DFT-r2SCAN gives a (1 0 0)-oriented surface of Si4Y5 (P2_1/c) (remark: on (100), next to Si and Y, at a higher saddle than the lowest, with the bond at 2.06 Å) a r2SCAN transition-state energy for N2 dissociation of 0.028 eV.